| formula | case | theory | remark | result |
|---|---|---|---|---|
| a Ga vacancy near the interface of Si3N4 on the polar faces of Al0.25Ga0.75N | 5.8 Å into the Al0.25Ga0.75N from interface 1, the metal face, (0001), of Al0.25Ga0.75N against Si3N4, at a site bonded to 4 N | DFT-HSE06 | one site in one model; a metastable level; the defect moves or rebonds away from this site; this method missed its lab check; includes rebonding | E_T,vert(+3→+2) − E_V(Al0.25Ga0.75N) 2.18 eV; relaxation energy after the vertical transition from charge +3 to +2 1.06 eV; E_T,vert(+2→+3) − E_V(Al0.25Ga0.75N) 0.28 eV; relaxation energy after the vertical transition from charge +2 to +3 0.83 eV; mass-weighted displacement ΔQ between charge states +3 and +2 11.3 amu^½ Å |
| N_O substitutional defect near the SiO2/Al0.25Ga0.75N interface, polar-face model | 2.2 Å into the amorphous SiO2 from interface 1, the metal face, (0001), of Al0.25Ga0.75N against SiO2, at a site bonded to 2 Si | DFT-HSE06 | one site in one model; one charge is only metastable; includes a wider rearrangement of the stack; this method missed its lab check; includes rebonding | E_T,vert(-2→-1) − E_V(Al0.25Ga0.75N) 3.48 eV; relaxation energy after the vertical transition from charge -2 to -1 1.56 eV; mass-weighted displacement ΔQ between charge states -1 and -2 16.6 amu^½ Å |
| interstitial O near the interface of Al2O3 on Al0.25Ga0.75N(0001) | 5.9 Å into the Al0.25Ga0.75N from interface 1, the Ga face, (0001), of Al0.25Ga0.75N against Al2O3, bonded to 1 Al + 3 Ga at charge +2, bonded to 1 Al + 2 Ga at charge -2 | DFT-HSE06 | one site in one model; a metastable level; includes a wider rearrangement of the stack; the defect moves or rebonds away from this site; this method missed its lab check; includes rebonding | E_T,vert(+2→+1) − E_V(Al0.25Ga0.75N) 2.64 eV; relaxation energy after the vertical transition from charge +2 to +1 1.04 eV; E_T,vert(+1→+2) − E_V(Al0.25Ga0.75N) 0.41 eV; relaxation energy after the vertical transition from charge +1 to +2 1.18 eV; mass-weighted displacement ΔQ between charge states +2 and +1 3.3 amu^½ Å |